DFT results

Task: estimate the r²SCAN result for UIr2Si2 (I4/mmm).
Answer: formation energy from the elements -1.0 eV atom⁻¹

Q: What does GGA-PBEsol give for LaNiGa2 (Cmcm)?
A: The formation energy from the elements is -0.6 eV atom⁻¹.

Task: estimate the r²SCAN result for LuCo2B2C (I4/mmm).
Answer: formation energy from the elements -0.4 eV atom⁻¹

Task: estimate the r²SCAN+rVV10 result for SbOCl (antimony(III) oxychloride) (P4/nmm).
Answer: formation energy from the elements -1.3 eV atom⁻¹
Experiment gives SbOCl (monoclinic, P21/c) a formation enthalpy of -374 kJ/mol.